Calculated properties

compound; space group; case; theory; average volume per atom [Å³/atom]
BaRuP (barium ruthenium phosphide); P4/nmm; -; GAM; 27
Y2Rh3Al intermetallic; R-3m; -; r2SCAN; 18
ZrIr2Zn; P4/mmm; +1.5% biaxial strain in the (110) plane; HSE06; 16
Be2CdSe2Te; Cmc2_1; -; r2SCAN; 22